DFT results

r2SCAN predicts that Si3Ge (P-4m2) with V on 6.25% of the Ge sites (7.5×10²⁰ cm⁻³) (ordered alloy, periodic array of neutral dopants, at the undoped r2SCAN lattice, no spin-orbit coupling) (remark: not checked against measurements) has a mean majority-channel V-d state energy in the valence band, E − E_VBM of -0.61 eV, a bottom of the majority-spin V d level in the valence band (above the valence band edge) of -1.32 eV, a highest energy of the majority-spin V d-derived level in the valence band, above the VBM of -0.22 eV, a majority-spin V d-level occupancy in the VB of 100 % and a share on V of the majority-spin V d level in the valence band of 52 %.